First-principles data

Calculations on a Mo atom (bonded to 5 Cl, and to 4 Ta of the surface) of intact adsorbed MoCl5 on clean Ta(110) (areal coverage of 0.81 per square nanometer) with r2SCAN+rVV10 (remark: at best metastable, as a reacted form is lower) yield a Mo-Cl bond length (min) of 2.37 angstrom, a longest Mo–Cl bond length of 2.57 angstrom, a shortest Mo–Ta bond length to the surface of 2.62 angstrom, a longest adsorbate–surface Mo–Ta bond of 2.97 angstrom and a z coordinate relative to the highest non-hydrogen atom of the slab without adsorbate of 2.0 angstrom.